DFT results

HfNBr(001) surface [Pmmn] by r2SCAN -> surface energy per unit area 0.03 J/m²
Zr3Ta2Ga3C [P4/mmm], (111) surface by r2SCAN -> surface energy per unit area 1.60 J/m²
Ca3Ir2 [R-3], (01-15) surface by r2SCAN -> surface energy per unit area 0.70 J/m²
Ba3Cu4Si2 [Cmmm], (111) surface by r2SCAN -> surface energy per unit area 0.64 J/m²